Relaxed structures from a DFT study of CHOH adsorbed on Ru(10-15) precovered with 1.8 acac per nm²

They can include metastable forms and reference structures, such as a clean host or a free molecule. Learned potentials proposed many of the starting structures, and made any amorphous part.

A slab (C16H23O7Ru100), relaxed in rev-vdW-DF2 with the first 50 atoms held:
146
Lattice="14.2115 0 0 -6.4626 11.9131 0 0 0 25" pbc="T T F"
Ru 7.378 0.919 6
Ru 6.086 3.301 6
Ru 4.793 5.684 6
Ru 3.501 8.067 6
Ru 2.208 10.449 6
Ru 0.273 0.148 6.134
Ru -1.02 2.53 6.134
Ru -2.312 4.913 6.134
Ru -3.605 7.296 6.134
Ru -4.897 9.678 6.134
Ru 4.793 1.058 6.803
Ru 3.501 3.441 6.803
Ru 2.208 5.824 6.803
Ru 0.916 8.206 6.803
Ru -0.377 10.589 6.803
Ru 11.899 0.287 6.937
Ru 10.607 2.67 6.937
Ru 9.314 5.053 6.937
Ru 8.022 7.435 6.937
Ru 6.729 9.818 6.937
Ru 2.208 1.198 7.607
Ru 0.916 3.581 7.607
Ru -0.377 5.963 7.607
Ru -1.669 8.346 7.607
Ru -2.962 10.729 7.607
Ru 9.314 0.427 7.741
Ru 8.022 2.81 7.741
Ru 6.729 5.192 7.741
Ru 5.437 7.575 7.741
Ru 4.144 9.957 7.741
Ru -0.377 1.338 8.411
Ru -1.669 3.72 8.411
Ru -2.962 6.103 8.411
Ru -4.254 8.485 8.411
Ru -5.547 10.868 8.411
Ru 6.729 0.567 8.544
Ru 5.437 2.949 8.544
Ru 4.144 5.332 8.544
Ru 2.852 7.714 8.544
Ru 1.559 10.097 8.544
Ru 11.25 1.477 9.214
Ru 9.957 3.86 9.214
Ru 8.665 6.242 9.214
Ru 7.372 8.625 9.214
Ru 6.08 11.008 9.214
Ru 4.144 0.706 9.348
Ru 2.852 3.089 9.348
Ru 1.559 5.471 9.348
Ru 0.267 7.854 9.348
Ru -1.026 10.237 9.348
Ru 8.674 1.618 10.018
Ru 7.387 4.003 10.021
Ru 6.085 6.382 10.02
Ru 4.804 8.776 10.022
Ru 3.5 11.144 10.012
Ru 1.572 0.853 10.123
Ru 0.279 3.241 10.125
Ru -1.011 5.617 10.126
Ru -2.312 7.997 10.11
Ru -3.597 10.381 10.121
Ru 6.075 1.764 10.793
Ru 4.791 4.135 10.784
Ru 3.497 6.52 10.773
Ru 2.202 8.895 10.782
Ru 0.905 11.291 10.782
Ru 13.178 0.98 10.946
Ru 11.893 3.369 10.948
Ru 9.311 8.124 10.947
Ru 10.588 5.752 10.953
Ru 8.004 10.506 10.96
Ru 3.486 1.894 11.627
Ru 0.9 6.659 11.639
Ru -0.417 9.037 11.614
Ru 10.569 1.104 11.727
Ru 9.29 3.491 11.724
Ru 2.2 4.279 11.662
Ru 8 5.872 11.714
Ru 6.707 8.253 11.72
Ru 5.425 10.641 11.742
Ru -1.673 11.415 11.665
Ru 0.889 1.994 12.35
Ru -0.433 4.451 12.324
Ru -1.699 6.792 12.316
Ru -2.985 9.169 12.324
Ru -4.271 11.506 12.318
Ru 7.955 1.232 12.49
Ru 6.712 3.643 12.463
Ru 5.364 5.995 12.495
Ru 4.121 8.401 12.455
Ru 2.785 10.753 12.47
Ru 12.57 2.238 13.15
Ru 11.29 4.604 13.12
Ru 10.023 6.974 13.143
Ru 8.732 9.328 13.109
Ru 7.445 11.763 13.147
Ru 5.495 1.375 13.303
Ru 4.165 3.864 13.297
Ru 2.907 6.17 13.323
Ru 1.581 8.551 13.284
Ru 0.327 10.989 13.324
O 0.744 1.445 14.433
H 2.753 1.71 14.842
C 4.554 2.496 14.757
H 0.987 4.084 14.788
O 10.21 5.489 14.783
O 8.869 7.964 14.757
C -0.241 2.299 14.881
H 6.137 8.14 14.939
O 6.482 11.363 14.922
H -2.387 9.425 15
H 3.825 11.548 14.985
H 9.169 3.065 15.089
O 2.542 6.63 15.202
H 0.066 6.992 15.181
C 0.565 7.966 15.202
C 12.226 0.465 15.296
C 12.696 1.806 15.342
C 2.027 7.901 15.268
O 0.052 10.334 15.258
O 3.509 1.924 15.442
C -0.298 9.081 15.359
H 5.317 2.82 15.493
C 0.295 3.576 15.479
C 9.21 5.139 15.547
C 8.004 7.346 15.512
H -0.519 4.267 15.739
H -2.029 7.791 15.662
C -1.742 8.851 15.692
C 10.854 0.131 15.796
H 3.853 8.926 15.763
H 12.08 2.52 15.892
C 8.185 6.016 15.924
C 6.767 8.101 15.854
C 9.195 3.711 15.988
H 10.294 1.011 16.132
C 2.821 8.843 16.134
H 7 9.147 16.105
H 2.362 9.839 16.154
H 0.866 3.333 16.394
H 10.125 3.481 16.533
H 8.335 3.48 16.627
H 7.41 5.604 16.569
H 4.477 11.319 16.622
H 6.192 7.622 16.655
H -1.93 9.253 16.702
H 2.851 8.441 17.164

A slab (C16H23O7Ru100), relaxed in rev-vdW-DF2 with the first 50 atoms held:
146
Lattice="14.2115 0 0 -6.4626 11.9131 0 0 0 25" pbc="T T F"
Ru 7.378 0.919 6
Ru 6.086 3.301 6
Ru 4.793 5.684 6
Ru 3.501 8.067 6
Ru 2.208 10.449 6
Ru 0.273 0.148 6.134
Ru -1.02 2.53 6.134
Ru -2.312 4.913 6.134
Ru -3.605 7.296 6.134
Ru -4.897 9.678 6.134
Ru 4.793 1.058 6.803
Ru 3.501 3.441 6.803
Ru 2.208 5.824 6.803
Ru 0.916 8.206 6.803
Ru -0.377 10.589 6.803
Ru 11.899 0.287 6.937
Ru 10.607 2.67 6.937
Ru 9.314 5.053 6.937
Ru 8.022 7.435 6.937
Ru 6.729 9.818 6.937
Ru 2.208 1.198 7.607
Ru 0.916 3.581 7.607
Ru -0.377 5.963 7.607
Ru -1.669 8.346 7.607
Ru -2.962 10.729 7.607
Ru 9.314 0.427 7.741
Ru 8.022 2.81 7.741
Ru 6.729 5.192 7.741
Ru 5.437 7.575 7.741
Ru 4.144 9.957 7.741
Ru -0.377 1.338 8.411
Ru -1.669 3.72 8.411
Ru -2.962 6.103 8.411
Ru -4.254 8.485 8.411
Ru -5.547 10.868 8.411
Ru 6.729 0.567 8.544
Ru 5.437 2.949 8.544
Ru 4.144 5.332 8.544
Ru 2.852 7.714 8.544
Ru 1.559 10.097 8.544
Ru 11.25 1.477 9.214
Ru 9.957 3.86 9.214
Ru 8.665 6.242 9.214
Ru 7.372 8.625 9.214
Ru 6.08 11.008 9.214
Ru 4.144 0.706 9.348
Ru 2.852 3.089 9.348
Ru 1.559 5.471 9.348
Ru 0.267 7.854 9.348
Ru -1.026 10.237 9.348
Ru 8.677 1.617 10.003
Ru 7.375 4.002 10.012
Ru 6.084 6.378 10.013
Ru 4.791 8.772 10.014
Ru 3.511 11.157 10.028
Ru 1.567 0.847 10.122
Ru 0.276 3.241 10.128
Ru -1.013 5.616 10.126
Ru -2.311 7.997 10.124
Ru -3.606 10.377 10.119
Ru 6.092 1.746 10.784
Ru 4.776 4.133 10.8
Ru 3.494 6.535 10.786
Ru 2.199 8.917 10.793
Ru 0.927 11.283 10.787
Ru 11.896 3.357 10.941
Ru 10.592 5.755 10.938
Ru 9.304 8.12 10.921
Ru 8.007 10.525 10.922
Ru 13.179 0.975 10.97
Ru 3.48 1.892 11.613
Ru 2.201 4.268 11.616
Ru -0.402 9.033 11.632
Ru 10.6 1.113 11.739
Ru 9.271 3.482 11.724
Ru 8.002 5.872 11.723
Ru 0.893 6.655 11.658
Ru 6.689 8.257 11.71
Ru 5.431 10.648 11.721
Ru -1.705 11.418 11.656
Ru 0.924 2.01 12.313
Ru -1.703 6.823 12.318
Ru -2.987 9.163 12.32
Ru -4.28 11.552 12.319
Ru -0.414 4.384 12.371
Ru 7.977 1.24 12.477
Ru 6.686 3.637 12.459
Ru 5.406 6.003 12.46
Ru 4.089 8.387 12.485
Ru 2.842 10.79 12.466
Ru 11.241 4.598 13.116
Ru 10.007 7.007 13.149
Ru 8.634 9.305 13.099
Ru 12.62 2.241 13.154
Ru 7.473 11.71 13.157
Ru 5.508 1.369 13.267
Ru 4.16 3.816 13.326
Ru 2.873 6.239 13.268
Ru 1.638 8.507 13.301
Ru 0.27 11.037 13.286
O -0.709 3.741 14.472
H -1.022 8.802 14.631
C 0.711 9.651 14.729
O 11.497 1.717 14.817
O 4.448 2.325 14.833
H 6.624 7.306 14.848
H 5.732 9.074 14.819
C -1.731 4.567 14.893
O 3.252 4.886 14.92
H -0.456 6.3 14.98
H 8.835 1.851 15.096
C 8.72 7.911 15.128
H 2.986 0.097 15.218
H 7.778 5.995 15.157
O 9.895 7.275 15.167
C 8.724 9.358 15.241
C 7.567 10.238 15.156
O 7.794 11.552 15.158
C 10.784 2.68 15.29
C 11.18 4.047 15.28
O -0.409 9.104 15.346
C 7.523 7.032 15.414
H 5.513 10.73 15.422
H -4.532 9.823 15.506
C 6.147 9.836 15.494
H 1.401 10.011 15.515
C -1.254 5.824 15.572
H -2.078 6.534 15.716
C 3.56 2.049 15.755
H 10.537 4.75 15.815
C 9.475 2.276 15.895
C 2.732 4.405 16.015
C 3.42 0.608 16.102
H 4.407 0.15 16.277
H 1.543 6.161 16.297
C 2.794 3.048 16.365
H 8.948 3.115 16.366
H 7.284 7.085 16.492
H 6.103 9.444 16.525
H 9.643 1.472 16.627
H -0.841 5.567 16.564
C 2.073 5.411 16.901
H 2.758 0.447 16.96
H 2.183 2.74 17.213
H 2.85 5.944 17.475
H 1.384 4.938 17.612

A slab (C16H23O7Ru100), relaxed in rev-vdW-DF2 with the first 50 atoms held:
146
Lattice="14.2115 0 0 -6.4626 11.9131 0 0 0 25" pbc="T T F"
Ru 7.378 0.919 6
Ru 6.086 3.301 6
Ru 4.793 5.684 6
Ru 3.501 8.067 6
Ru 2.208 10.449 6
Ru 0.273 0.148 6.134
Ru -1.02 2.53 6.134
Ru -2.312 4.913 6.134
Ru -3.605 7.296 6.134
Ru -4.897 9.678 6.134
Ru 4.793 1.058 6.803
Ru 3.501 3.441 6.803
Ru 2.208 5.824 6.803
Ru 0.916 8.206 6.803
Ru -0.377 10.589 6.803
Ru 11.899 0.287 6.937
Ru 10.607 2.67 6.937
Ru 9.314 5.053 6.937
Ru 8.022 7.435 6.937
Ru 6.729 9.818 6.937
Ru 2.208 1.198 7.607
Ru 0.916 3.581 7.607
Ru -0.377 5.963 7.607
Ru -1.669 8.346 7.607
Ru -2.962 10.729 7.607
Ru 9.314 0.427 7.741
Ru 8.022 2.81 7.741
Ru 6.729 5.192 7.741
Ru 5.437 7.575 7.741
Ru 4.144 9.957 7.741
Ru -0.377 1.338 8.411
Ru -1.669 3.72 8.411
Ru -2.962 6.103 8.411
Ru -4.254 8.485 8.411
Ru -5.547 10.868 8.411
Ru 6.729 0.567 8.544
Ru 5.437 2.949 8.544
Ru 4.144 5.332 8.544
Ru 2.852 7.714 8.544
Ru 1.559 10.097 8.544
Ru 11.25 1.477 9.214
Ru 9.957 3.86 9.214
Ru 8.665 6.242 9.214
Ru 7.372 8.625 9.214
Ru 6.08 11.008 9.214
Ru 4.144 0.706 9.348
Ru 2.852 3.089 9.348
Ru 1.559 5.471 9.348
Ru 0.267 7.854 9.348
Ru -1.026 10.237 9.348
Ru 8.676 1.618 10.002
Ru 7.376 4.002 10.013
Ru 6.082 6.383 10.015
Ru 4.795 8.77 10.014
Ru 3.511 11.159 10.022
Ru 1.568 0.846 10.119
Ru 0.274 3.235 10.125
Ru -1.017 5.615 10.126
Ru -2.31 7.999 10.121
Ru -3.601 10.381 10.108
Ru 6.092 1.746 10.784
Ru 4.775 4.133 10.799
Ru 3.488 6.533 10.788
Ru 2.198 8.916 10.791
Ru 0.923 11.281 10.788
Ru 11.892 3.362 10.941
Ru 10.597 5.754 10.937
Ru 8.02 10.508 10.948
Ru 13.183 0.975 10.958
Ru 9.296 8.137 10.95
Ru 3.486 1.889 11.616
Ru 2.195 4.28 11.615
Ru -0.396 9.036 11.631
Ru 10.594 1.114 11.74
Ru 9.274 3.482 11.725
Ru 7.988 5.87 11.725
Ru 0.895 6.654 11.654
Ru 6.698 8.26 11.713
Ru 5.419 10.64 11.715
Ru -1.695 11.418 11.656
Ru 0.914 1.978 12.317
Ru -1.724 6.835 12.322
Ru -2.986 9.173 12.326
Ru -4.275 11.549 12.326
Ru -0.41 4.374 12.368
Ru 7.985 1.236 12.477
Ru 6.694 3.647 12.454
Ru 5.413 6.005 12.456
Ru 4.09 8.394 12.482
Ru 2.844 10.792 12.464
Ru 12.613 2.224 13.145
Ru 11.251 4.614 13.137
Ru 9.994 6.977 13.114
Ru 8.728 9.356 13.147
Ru 7.441 11.713 13.11
Ru 5.513 1.381 13.264
Ru 4.139 3.793 13.323
Ru 2.872 6.255 13.268
Ru 1.647 8.511 13.298
Ru 0.28 11.043 13.293
O -0.667 3.718 14.444
H -1.003 8.824 14.634
C 0.735 9.661 14.735
O 7.521 10.306 14.738
O 8.864 7.822 14.755
O 11.535 1.724 14.853
O 4.746 2.511 14.899
C -1.662 4.565 14.884
O 3.375 4.989 14.901
H -0.351 6.277 14.945
H 4.775 10.487 14.946
H 7.841 5.391 14.999
H 8.855 1.958 15.066
C 10.833 2.705 15.311
C 11.256 4.061 15.31
O -0.386 9.111 15.352
C 7.849 7.46 15.489
C 6.655 9.677 15.48
H 1.425 10.016 15.523
C -1.118 5.793 15.569
H -1.912 6.521 15.784
C 5.426 10.438 15.846
C 9.503 2.321 15.89
H 10.642 4.76 15.882
C 7.822 6.024 15.907
C 6.822 8.336 15.864
H 5.67 11.48 16.1
C 4.633 2.626 16.19
C 3.446 4.847 16.192
H 9.001 3.155 16.397
H -0.647 5.493 16.524
H 6.932 5.78 16.502
H 8.727 5.789 16.49
H 6.037 7.916 16.493
H 9.637 1.478 16.585
H 4.717 0.547 16.657
H 6.272 1.378 16.734
H 1.786 6.082 16.714
H 3.339 6.916 16.689
H 4.866 9.957 16.659
C 4.035 3.734 16.809
C 5.2 1.486 16.973
C 2.85 5.97 16.979
H 4.009 3.719 17.898
H 5.074 1.621 18.053
H 2.945 5.817 18.06

A slab (C16H23O7Ru100), relaxed in rev-vdW-DF2 with the first 50 atoms held:
146
Lattice="14.2115 0 0 -6.4626 11.9131 0 0 0 25" pbc="T T F"
Ru 7.378 0.919 6
Ru 6.086 3.301 6
Ru 4.793 5.684 6
Ru 3.501 8.067 6
Ru 2.208 10.449 6
Ru 0.273 0.148 6.134
Ru -1.02 2.53 6.134
Ru -2.312 4.913 6.134
Ru -3.605 7.296 6.134
Ru -4.897 9.678 6.134
Ru 4.793 1.058 6.803
Ru 3.501 3.441 6.803
Ru 2.208 5.824 6.803
Ru 0.916 8.206 6.803
Ru -0.377 10.589 6.803
Ru 11.899 0.287 6.937
Ru 10.607 2.67 6.937
Ru 9.314 5.053 6.937
Ru 8.022 7.435 6.937
Ru 6.729 9.818 6.937
Ru 2.208 1.198 7.607
Ru 0.916 3.581 7.607
Ru -0.377 5.963 7.607
Ru -1.669 8.346 7.607
Ru -2.962 10.729 7.607
Ru 9.314 0.427 7.741
Ru 8.022 2.81 7.741
Ru 6.729 5.192 7.741
Ru 5.437 7.575 7.741
Ru 4.144 9.957 7.741
Ru -0.377 1.338 8.411
Ru -1.669 3.72 8.411
Ru -2.962 6.103 8.411
Ru -4.254 8.485 8.411
Ru -5.547 10.868 8.411
Ru 6.729 0.567 8.544
Ru 5.437 2.949 8.544
Ru 4.144 5.332 8.544
Ru 2.852 7.714 8.544
Ru 1.559 10.097 8.544
Ru 11.25 1.477 9.214
Ru 9.957 3.86 9.214
Ru 8.665 6.242 9.214
Ru 7.372 8.625 9.214
Ru 6.08 11.008 9.214
Ru 4.144 0.706 9.348
Ru 2.852 3.089 9.348
Ru 1.559 5.471 9.348
Ru 0.267 7.854 9.348
Ru -1.026 10.237 9.348
Ru 8.663 1.625 10.011
Ru 7.39 4.009 10.024
Ru 6.081 6.389 10.017
Ru 4.787 8.77 10.022
Ru 3.504 11.155 10.016
Ru 1.575 0.853 10.124
Ru 0.285 3.229 10.127
Ru -1.014 5.613 10.122
Ru -2.306 8 10.123
Ru -3.604 10.377 10.11
Ru 6.069 1.767 10.78
Ru 4.786 4.146 10.778
Ru 3.489 6.52 10.791
Ru 2.201 8.911 10.809
Ru 0.913 11.286 10.78
Ru 13.189 0.984 10.942
Ru 11.884 3.368 10.943
Ru 9.302 8.139 10.947
Ru 10.586 5.744 10.964
Ru 8.012 10.503 10.951
Ru 3.484 1.892 11.64
Ru 0.893 6.643 11.613
Ru -1.697 11.399 11.612
Ru 10.561 1.105 11.729
Ru 9.293 3.511 11.74
Ru 2.2 4.275 11.66
Ru 7.986 5.888 11.721
Ru 6.699 8.269 11.71
Ru -0.394 9.059 11.669
Ru 5.408 10.643 11.721
Ru 0.91 1.976 12.324
Ru -1.731 6.827 12.32
Ru -2.99 9.173 12.326
Ru -4.281 11.553 12.316
Ru -0.432 4.427 12.357
Ru 7.94 1.245 12.471
Ru 6.704 3.641 12.458
Ru 5.372 6.001 12.495
Ru 4.117 8.406 12.468
Ru 2.803 10.81 12.477
Ru 12.601 2.16 13.14
Ru 9.991 6.997 13.112
Ru 8.723 9.363 13.144
Ru 7.427 11.717 13.115
Ru 11.337 4.587 13.152
Ru 5.444 1.427 13.282
Ru 4.169 3.848 13.334
Ru 2.934 6.131 13.3
Ru 1.528 8.611 13.28
Ru 0.334 10.978 13.314
O -1.046 4.582 14.43
C 1.785 7.118 14.636
H 1.314 3.421 14.822
O 8.903 7.845 14.755
O 7.553 10.317 14.774
C -0.85 3.292 14.873
O 10.411 3.951 14.892
H 7.552 5.451 14.899
H 9.159 1.594 15.027
H 0.908 6.582 15.041
H -2.468 9.514 15.033
H 4.969 10.805 15.003
C 4.404 0.867 15.194
H 3.316 0.978 15.17
O 4.346 3.253 15.203
C 5.14 2.134 15.264
C 12.26 2.477 15.33
C 10.88 2.815 15.303
O -0.362 11.045 15.271
C -1.598 11.449 15.371
C 0.51 3.076 15.492
C 7.893 7.449 15.482
O 2.266 8.141 15.509
C 6.688 9.657 15.498
H 0.676 2.016 15.73
C -2.59 10.376 15.716
H -3.631 10.722 15.677
C 9.862 1.857 15.841
H 6.985 3.113 15.784
C 7.85 5.999 15.819
H 12.53 1.577 15.887
C 6.858 8.316 15.865
C 5.466 10.412 15.911
C 6.353 2.289 16.145
H 8.851 5.624 16.082
H 1.551 8.399 16.128
H 10.309 0.937 16.235
H 6.941 1.364 16.166
H 0.579 3.665 16.426
H 6.066 7.878 16.472
H 4.758 9.785 16.466
H 5.756 11.277 16.529
H 9.275 2.356 16.626
H 7.123 5.776 16.609
H -2.367 10.011 16.733
H 6.02 2.528 17.172
